Computed values

We ran DFT (r2SCAN) on F_O in the Pt(111)/a-ZrO2/Pt(111) stack (2.4 angstrom from the electrode's outer atomic plane at interface no. 1, bonding partners 1 Pt and 3 Zr, 9.9×10¹³ per square centimetre) (remark: one site in one model; includes a wider rearrangement of the stack; another form of the defect shifts it differently; only its sign was checked against measurements) and found that its electron barrier shift (positive for an increase in effective work function) is -0.02 eV. When the O primary knock-on atom (PKA) in MgO (magnesium monoxide) in No. 225 (individual trajectory, 184-atom cell, T = 0 K, struck atom bound to 6 Mg atoms and given 106 eV of kinetic energy, directed about 3° from [100] and 3° from the direction of a bonding partner, Mg atom 2.1 Å forward along the recoil axis at a lateral offset of 0.1 Å) is calculated with r2SCAN molecular dynamics, the E_kin of the PKA at 312.77 fs is 0.30 eV. When the elementary step 1,3-cyclohexadiene* → cyclo[CCHCH2CH2CHCH]* + H* over Co(0001) (chd: 1,3-cyclohexadiene) is calculated with rev-vdW-DF2 (remark: not checked against measurements), the ΔE_rxn (species adsorbed separately) is 0.20 eV. We ran one-shot HSE06 on r2SCAN+rVV10 orbitals and geometries on a free-standing (001) film of 5 cation layers cut from β (C2/m) Ga2O3 (indexed on a 12.2 × 3.0 × 5.8 Å cell, bare) (remark: not checked against measurements; the k-mesh can miss a band edge) and found that its ionisation energy I measured to the upper of the slab's two vacuum levels is 7.97 eV, its ionisation energy on the lower-vacuum-level side is 7.82 eV, its χ (face with higher E_vac) is 5.17 eV, its EA (lower-vacuum-level face) is 5.02 eV and its calculated bandgap energy (counting any surface states) is 2.80 eV. We ran PBEsol ΔSCF on r2SCAN+rVV10 geometries on a C atom (in C12H33HfN4; bonded to 3 H and N; one of 4 alike) of reacted Hf(NEtMe)4 (turned into C12H33HfN4 (with H from the slab, on O)) on amorphous Al2O3 surface with OH at an areal density of 7.2 nm⁻² (adsorbate coverage of 0.45 per nm²) (remark: not checked against measurements; one small patch, and a learned potential made the glass; the surface is metastable, as it has a lower form; other products may be lower) and found that its ΔBE(C 1s) relative to C bonded to 3 H and 1 N in Hf(NEtMe)4(g) is -0.18 eV. When copper at the barium position in tetragonal perovskite barium metatitanate is calculated with hybrid DFT (HSE06) (remark: the perfect host is probably unstable at 0 K; this method missed its lab check on levels), the emission FWHM at 300 K for electron capture in charge state +1 is 0.74 eV. We ran HSE06 on r2SCAN geometries on a Ga atom (bonded to 5 O at 1.88 to 2.09 Å) in amorphous Ga-Zn-O with Ga:Zn = 1:1 (quenched, defect-free, sample ID 1) (remark: such values missed their lab check; a learned potential made the glass) and found that its ⁷¹Ga NMR quadrupolar coupling parameter C_Q is -23.1 MHz. We ran RPBE on Zr4Al3 in No. 191 (remark: not checked against measurements) and found that its EPC constant λ is 0.305, its a-axis transport EPC constant is 0.302, its transport electron-phonon coupling constant λ_tr along c is 0.333 and its logarithmic average phonon frequency ω_log is 18.7 meV. When an M-phase (P21/c) ZrO2 (110) film with 8 layers of metal ions and vacuum on both sides (with 1 × (3 O → 2 N) substitution on each surface per 39 Å² cell) is calculated with HSE06 on r2SCAN+rVV10 geometries (remark: this method missed its lab check; the k-mesh can miss a band edge), the ionization energy from the bulk VBM averaged over both surfaces is 6.50 eV. We ran ωB97M-V//r2SCAN+rVV10 on RuCp2 adsorbed on β-Si3N4(0001) with 6.0 F and 6.0 NH per nm² (adsorbed as the whole molecule, 0.67 per square nanometre) (remark: not checked against measurements) and found that its energy of adsorption, negative when adsorption is favorable is -0.60 eV. We ran PBEsol on HSE06 geometries on a defect pair of tin at the gallium position and a native oxygen interstitial in InGaZnO4 (indium gallium zinc oxide) in No. 10 (row-ordered Ga/Zn, q = 0, S = 1/2, approximately C1 symmetry) (remark: this charge is never the stable one) and found that its combined contribution of all gallium atoms to the net spin magnetisation is 0.00 electrons, its combined contribution of all indium atoms to the net spin magnetisation is 0.00 electrons, its combined contribution of all oxygen atoms to the net spin magnetisation is 0.98 electrons, its combined contribution of all tin atoms to the net spin magnetisation is 0.00 electrons and its combined contribution of all zinc atoms to the net spin magnetisation is 0.01 electrons. When CCCCC* → CCC* + C2* on Si-terminated tetragonal WSi2(112) is calculated with optB88-vdW//rev-vdW-DF2 (remark: the same calculation in rev-vdW-DF2 missed its lab check; the surface itself rearranges), the E_a from the adsorbed reactant is 1.94 eV. We ran RPBE ΔSCF on r2SCAN+rVV10 geometries on a Cl atom (bonded to Si, and to Ir of the surface) of intact adsorbed SiMe3Cl on Ir(111) (clean surface) (adsorbate coverage of 0.98 per nm²) (remark: its lab check passed, but had no case like this; at best metastable, as a reacted form is lower) and found that its Cl 2p3/2 binding energy (referenced to the Fermi level, calibrated to one measured line) is 199.28 eV. When antiparallel (AP) bilayer PtSe2 at 50% of the sliding displacement from AbC/AcB to AbC/BaC (4 GPa out-of-plane compression, bottom-to-top site notation, anions capitalized) is calculated with DFT (LDA) (remark: not checked against measurements), the enthalpy relative to the AbC AcB stacking configuration is 73.03 meV per unit cell and the vertical distance between the nearest atomic planes of adjacent layers is 2.494 angstrom. When the reaction SiH4(g) → SiH3* + H* (dissociative adsorption; SiH3 goes to the N atom and H to the In atom) at two bonded surface atoms (bare In and bare N) on adsorbate-free InN(10-10) (surface supercell of 1.61 nm²) is calculated with r2SCAN+rVV10 (remark: not checked against measurements), the E_ads of the unreacted molecule (negative = bound) is -0.47 eV and the E(product) − E(separated reactants) is -2.64 eV. We ran DFT (r2SCAN) on an O atom (bonded to 2 In and 2 Zn; 3.24 Å from the defect) at interstitial H (charge -1; as a hydroxyl; nearest metals Zn at 2.4 Å, In at 2.4 Å, In at 2.8 Å, Zn at 3.0 Å and In at 3.0 Å) in amorphous In-Zn-O with In:Zn = 1:2 (remark: not checked against measurements; a learned potential made the glass; it may ionize in a larger cell; metals trap two of the electrons, and in HSE06 such forms are almost never as stable as charge +1; without the cell's charged background, about 0.2 eV higher per unit of positive charge; with the core hole its sign may differ) and found that its initial-state O 1s core-level shift (CLS) from the mean O binding energy in the defect-free film is -0.12 eV and its O 1s binding energy shift in the initial-state approximation, relative to the same atom without the defect is 0.09 eV. We ran r2SCAN+rVV10 on the reaction Si-CH3 + H2 → Si-H + CH4 of one molecule with one Si-CH3 bond in hydrogenated a-SiCN containing 39 atom % H (Si36N22C28H54 supercell) (single typical site: bond length 1.87 Å, Si under attack with 2 N and 2 C neighbors, departing C with 3 H and 1 Si neighbors and angles to the bond of 107°, 111° and 115°) (remark: barely checked against measurements; the glass is a bond-switching model; other bonds change too; probably about 0.2 eV too low, to judge by coupled cluster on molecules) and found that its saddle-point energy (isolated molecule + pristine glass taken as zero) is 2.81 eV and its E_a (from the molecule's lowest state next to the bond) is 2.90 eV. When a Zn atom (bonded to 4 O; 3.19 Å from the defect) at an O vacancy (charge 0; the missing O was bonded to 3 In; nearest metals In at 1.8 Å, In at 1.9 Å, In at 2.3 Å, Zn at 3.1 Å and Zn at 3.2 Å) in amorphous In-Zn-O with In:Zn = 1:5 is calculated with DFT (r2SCAN) (remark: not checked against measurements; a learned potential made the glass; with the core hole its sign may differ), the initial-state Zn 1s core-level shift (CLS) from the mean Zn binding energy in the defect-free film is 0.20 eV and the Zn 1s binding energy shift in the initial-state approximation, relative to the same atom without the defect is -0.01 eV. We ran hybrid DFT (HSE06) on ZrTi2O in Cmmm (r2SCAN structure, axes c < a < b) and found that its ρλ along the a axis at constant λ is 11.7 ×10⁻¹⁶ Ω m², its resistivity–mean free path product for transport along b, constant-λ approximation is 14.8 ×10⁻¹⁶ Ω m², its product of bulk resistivity and electron mean free path for current along c, with constant mean free path is 24.7 ×10⁻¹⁶ Ω m² and its product of bulk resistivity and electron mean free path ρ_0λ (constant λ, conductivity averaged over directions) is 15.5 ×10⁻¹⁶ Ω m². When dissociative ionization of gaseous MnCl(CO)3 into Mn(CO)3 + Cl⁺ + 2 e⁻ by electron impact is calculated with PBE0-D3(BJ)//ωB97X-D3(BJ) (remark: not checked against measurements), the thermochemical onset at 0 K is 16.90 eV. We ran ωB97M-V//PBE0-D3(BJ) on the gas-phase reaction TeMe(CF3) → TeMe + CF3 (remark: spin-orbit coupling is treated only roughly) and found that its enthalpy of bond dissociation at 298 K is 220.0 kJ/mol, its reaction Gibbs energy, Δ_rG, at T = 298 K and p = 1 bar is 172 kJ/mol, its reaction Gibbs energy, Δ_rG, at T = 500 K and p = 1 bar is 139 kJ/mol and its reaction Gibbs energy, Δ_rG, at T = 700 K and p = 1 bar is 106 kJ/mol. When ruthenium in an interstitial position in 2H-moly disulfide (chemical potentials referenced to the elemental phases) is calculated with hybrid DFT (HSE06) (remark: a lower state may be missing; a hybrid suits this metal reservoir poorly; not checked against measurements), the defect formation energy E^f for a mid-gap Fermi level is 2.63 eV, the favored charge state for the Fermi level at the gap center is 0.00 e, the formation energy at the VBM for charge state +2 is 1.59 eV, the formation energy at the VBM for charge state 0 is 2.63 eV, the formation energy at the VBM for charge state -1 is 3.50 eV and the formation energy at the VBM for charge state -2 is 4.78 eV. We ran DFT (r2SCAN) on the N interstitial at the NiSi2(111)/3C-SiC(111) coincidence interface with both sides Si-terminated (one solute atom per 1.13 nm², with SiC strained 2.9% and 2.9% to fit a 9:13 surface-cell match at 13.9° rotation) (remark: not checked against measurements; an idealized interface, with no sites tried inside the SiC; the conductor would break within itself first) and found that its bulk-to-free-surface segregation energy of an interstitial solute, bulk NiSi2 to NiSi2 fracture surface (negative ⇒ segregation favoured) is -1.01 eV. When a free-standing wurtzite (P6_3mc) GaN(10-10) slab with 6 cation layers (relaxed in-plane lattice parameters, as-cut surface areas, clean surfaces) is calculated with r2SCAN+rVV10 (remark: not checked against measurements), the bulk-normalized polar displacement at the slab center (component along the bulk polarization) is 101 %, the magnitude of the in-plane cation–anion polar displacement at the film center is 0.645 angstrom and the magnitude of the out-of-plane cation–anion polar displacement at the film center is 0.000 angstrom. When wz-GaN with a cation-site In concentration of 8.33% ((0001) growth plane, -2% biaxial strain, one quasi-random Ga44In4N48 simulation cell, free of domain walls) is calculated with DFT-PBEsol (remark: not checked against measurements), the elastic constant C11 is 359 GPa, the elastic constant C12 is 154 GPa, the elastic constant C13 is 103 GPa, the elastic constant C33 is 403 GPa and the elastic constant C44 is 83 GPa. We ran r2SCAN+rVV10 on a shorted HfO2-based FeCAP (Pca21 phase, (001) orientation) with MoSi2(001) electrodes terminated by silicon (8 cation planes thick, tetragonal MoSi2 strained to fit the film, abrupt single-domain model, polarization counted from cubic fluorite, at the interface that the polarization points toward) (remark: not checked against measurements; the film reconstructed here) and found that its density of atomic contacts across the interface between film-side O and electrode-side Si is 3.8 per nm², its minimum d(O–Si) across the interface (film O, electrode Si) is 1.71 angstrom, its interatomic distance averaged over O(film)···Si(electrode) contacts is 1.72 angstrom, its density of atomic contacts across the interface between film-side Hf and electrode-side Si is 17.2 per nm², its minimum d(Hf–Si) across the interface (film Hf, electrode Si) is 2.64 angstrom and its interatomic distance averaged over Hf(film)···Si(electrode) contacts is 2.93 angstrom. When the reaction Ru(C6H6)(chd)* → Ru(cyclo[CCHCHCHCHCH])(chd)* + H* on Ru(0001) precovered with 1.3 C6H6 per nm² (1.59 nm² cell, chd: 1,3-cyclohexadiene) is calculated with rev-vdW-DF2 (remark: this method missed its lab check on clean surfaces' barriers; the barrier may be too high, as the path starts above the reactants' lowest state; the clean surface's cell may differ in width), the transition-state destabilisation relative to the clean surface, both energies referenced to the gas (positive = less stable) is 0.45 eV. We ran r2SCAN + defect scattering theory on a native osmium interstitial in OsSi (osmium monosilicide) in No. 221 (remark: not checked against measurements; a host atom left its site as it relaxed; spin-orbit coupling would change it) and found that its residual resistivity per atomic percent in the dilute limit is 40.8 μΩ cm per at.%. When thermal atomic layer deposition of TaSi2 from Ta(CH3O)5 followed by SiH3N(CH3)2 on the Si-terminated TaSi2(10-12) surface (doses: 10 Pa for 2 s then 100 Pa for 10 s, with 5 s purges) is calculated with a mean-field microkinetic model on r2SCAN+rVV10//rev-vdW-DF2 (worse than guessing on published processes) (remark: this model missed its lab check; growth from the precursor alone may be false; the model has no sink for the precursor's carbon, so any that stays limits growth; saturation is unsure, as dense layers rebuild the surface; no growth of TaSi2, with solid SiC favoured; that may be false, as this functional puts deposition too far uphill), the net Si atom uptake per ALD cycle at 200 °C is 0.00 atoms/nm², the net Ta atom uptake per ALD cycle at 200 °C is 0.00 atoms/nm², the net Si atom uptake per ALD cycle at 300 °C is 0.00 atoms/nm² and the net Ta atom uptake per ALD cycle at 300 °C is 0.00 atoms/nm². When the aqueous oxidation of the Si-Si bond of SiH(OH)-SiH2 in the ring SiH(OH)(SiH2)3 (a cluster model of amorphous silicon) by peracetic acid (microsolvated by 3 additional H2O, c(etchant) = 1 mol/L, oxidation in multiple steps) is calculated with r2SCAN-D4/SMD//B3LYP-D4 (remark: this method missed its lab check), the free energy of activation ΔG_act (25 °C, max. rise from reactants or any prior minimum) is 46.9 kJ/mol and the log10 of the Eyring rate constant per bond (s⁻¹) at 25 °C and 1 M etchant is 4.6. When a single N adatom on clean tetragonal W2N(001) (β-Mo2N structure) is calculated with transition-state theory on RPBE with rev-vdW-DF2's prefactor (remark: the same calculation in r2SCAN+rVV10 missed its lab check on barriers; the adatom is metastable, as it's lower once it enters or rearranges the surface; the surface is metastable, as it has a lower form), the single-path hopping rate in the second most favourable direction at 25 °C is 0.012 s⁻¹, the single-path hopping rate in the second most favourable direction at 100 °C is 12 s⁻¹, the single-path hopping rate in the second most favourable direction at 250 °C is 33000 s⁻¹ and the single-path hopping rate in the second most favourable direction at 400 °C is 2.6e+06 s⁻¹. We ran DD-r2SCAN on carbon at the oxygen position in quartz (silicon(IV) oxide) in No. 154 (lowest-energy configuration for each charge state) (remark: not checked against measurements) and found that its lowest principal elastic dipole moment at charge -2 and E_F = E_v (positive sign: defect expands the lattice) is -3.7 eV, its elastic dipole tensor, middle principal component, q = -2, E_F at VBM, positive if the defect expands the lattice is 1.3 eV and its P_max(q = -2, E_F = E_VBM), largest eigenvalue of the elastic dipole tensor (positive = expansion) is 5.3 eV.